{"formula": "gaseous LaCl2(SMe)", "case": "name: dichloro(methanethiolato)lanthanum", "xc": "binary-encounter-Bethe (BEB) theory on G0W0 levels//ωB97X-D3(BJ)", "remark": "not checked against measurements", "electron-impact ionization rate coefficient (Maxwellian electrons, kT = 2 eV) [m³/s]": 7.5e-16, "electron-impact ionization rate coefficient (Maxwellian electrons, kT = 3 eV) [m³/s]": 5.7e-15, "electron-impact ionization rate coefficient (Maxwellian electrons, kT = 5 eV) [m³/s]": 3.4e-14, "electron-impact ionization rate coefficient (Maxwellian electrons, kT = 10 eV) [m³/s]": 1.6e-13}
{"formula": "gaseous MoH2F4", "case": "name: tetrafluorodihydridomolybdenum", "xc": "binary-encounter-Bethe (BEB) theory on G0W0 levels//ωB97X-D3(BJ)", "remark": "not checked against measurements", "electron-impact ionization rate coefficient (Maxwellian electrons, kT = 2 eV) [m³/s]": 4.4e-17, "electron-impact ionization rate coefficient (Maxwellian electrons, kT = 3 eV) [m³/s]": 6.2e-16, "electron-impact ionization rate coefficient (Maxwellian electrons, kT = 5 eV) [m³/s]": 6.3e-15, "electron-impact ionization rate coefficient (Maxwellian electrons, kT = 10 eV) [m³/s]": 4.6e-14}
{"formula": "gaseous Ru(PF3)5", "case": "name: pentakis(trifluorophosphine)ruthenium", "xc": "binary-encounter-Bethe (BEB) theory on G0W0 levels//ωB97X-D3(BJ)", "remark": "not checked against measurements", "electron-impact ionization rate coefficient (Maxwellian electrons, kT = 2 eV) [m³/s]": 4.5e-16, "electron-impact ionization rate coefficient (Maxwellian electrons, kT = 3 eV) [m³/s]": 3.6e-15, "electron-impact ionization rate coefficient (Maxwellian electrons, kT = 5 eV) [m³/s]": 2.6e-14, "electron-impact ionization rate coefficient (Maxwellian electrons, kT = 10 eV) [m³/s]": 1.6e-13}
{"formula": "gaseous WCl5(NEtMe)", "case": "name: pentachloro(ethylmethylamido)tungsten", "xc": "binary-encounter-Bethe (BEB) theory on G0W0 levels//ωB97X-D3(BJ)", "remark": "not checked against measurements", "electron-impact ionization rate coefficient (Maxwellian electrons, kT = 2 eV) [m³/s]": 7.5e-16, "electron-impact ionization rate coefficient (Maxwellian electrons, kT = 3 eV) [m³/s]": 6.7e-15, "electron-impact ionization rate coefficient (Maxwellian electrons, kT = 5 eV) [m³/s]": 4.6e-14, "electron-impact ionization rate coefficient (Maxwellian electrons, kT = 10 eV) [m³/s]": 2.4e-13}
{"formula": "gaseous InH2(OH2)", "case": "name: aquadihydridoindium", "xc": "binary-encounter-Bethe (BEB) theory on G0W0 levels//ωB97X-D3(BJ)", "remark": "not checked against measurements", "electron-impact ionization rate coefficient (Maxwellian electrons, kT = 2 eV) [m³/s]": 8.2e-16, "electron-impact ionization rate coefficient (Maxwellian electrons, kT = 3 eV) [m³/s]": 4.1e-15, "electron-impact ionization rate coefficient (Maxwellian electrons, kT = 5 eV) [m³/s]": 1.8e-14, "electron-impact ionization rate coefficient (Maxwellian electrons, kT = 10 eV) [m³/s]": 7e-14}
{"formula": "gaseous ZnEt(OEt)", "case": "name: ethoxo(ethyl)zinc", "xc": "binary-encounter-Bethe (BEB) theory on G0W0 levels//ωB97X-D3(BJ)", "remark": "not checked against measurements", "electron-impact ionization rate coefficient (Maxwellian electrons, kT = 2 eV) [m³/s]": 3.6e-16, "electron-impact ionization rate coefficient (Maxwellian electrons, kT = 3 eV) [m³/s]": 3e-15, "electron-impact ionization rate coefficient (Maxwellian electrons, kT = 5 eV) [m³/s]": 2e-14, "electron-impact ionization rate coefficient (Maxwellian electrons, kT = 10 eV) [m³/s]": 1.1e-13}
{"formula": "gaseous CF3SO3H", "case": "name: trifluoromethanesulfonic acid", "xc": "binary-encounter-Bethe (BEB) theory on G0W0 levels//ωB97X-D3(BJ)", "remark": "not checked against measurements", "electron-impact ionization rate coefficient (Maxwellian electrons, kT = 2 eV) [m³/s]": 4.5e-17, "electron-impact ionization rate coefficient (Maxwellian electrons, kT = 3 eV) [m³/s]": 6.5e-16, "electron-impact ionization rate coefficient (Maxwellian electrons, kT = 5 eV) [m³/s]": 6.7e-15, "electron-impact ionization rate coefficient (Maxwellian electrons, kT = 10 eV) [m³/s]": 5.1e-14}
{"formula": "gaseous MoBr", "case": "name: molybdenum monobromide", "xc": "binary-encounter-Bethe (BEB) theory on G0W0 levels//ωB97X-D3(BJ)", "remark": "not checked against measurements", "electron-impact ionization rate coefficient (Maxwellian electrons, kT = 2 eV) [m³/s]": 1e-15, "electron-impact ionization rate coefficient (Maxwellian electrons, kT = 3 eV) [m³/s]": 6e-15, "electron-impact ionization rate coefficient (Maxwellian electrons, kT = 5 eV) [m³/s]": 2.9e-14, "electron-impact ionization rate coefficient (Maxwellian electrons, kT = 10 eV) [m³/s]": 1.1e-13}